First-principles data

With PBEsol, we obtain for Ca3MgO12 (C2, no. 5) a volume of 11.3 Å³ per atom.

With r2SCANh, we obtain for K2MnSe2 (Ibam) (remark: not the ground state) a net magnetic moment of 1.00 μB per atom.